Calculated properties

We ran DFT-r2SCAN on the (311) facet of WSi2 [Fddd, orthorhombic] and found that its workfunction is 4.6 eV. Experiment gives WSi2 (I4/mmm) a work function of 4.62 eV.
When the (100) facet of NaWO3 [P4/mbm, tetragonal] is calculated with DFT-r2SCAN, the workfunction is 3.6 eV.
When the (112) facet of Nb5WOs2 [P-4m2, tetragonal] is calculated with DFT-r2SCAN, the workfunction is 4.0 eV.
When the (001) facet of La5ON4 [I4/m, tetragonal] is calculated with r2SCAN+rVV10, the workfunction is 1.9 eV.
We ran DFT-r2SCAN on the (103) facet of Cd2Pb3Bi [I4_1/amd, tetragonal] and found that its workfunction is 4.0 eV.
When the (110) facet of MgRuSb [F-43m, cubic] is calculated with DFT-r2SCAN, the workfunction is 4.0 eV.
When the (10-1) surface of NaTaTe2 [P21/m] is calculated with r2SCAN+rVV10, the workfunction is 4.1 eV.
When the (10-12) surface of Nb2Co3Ge [P63/mmc] is calculated with DFT-r2SCAN, the workfunction is 3.9 eV.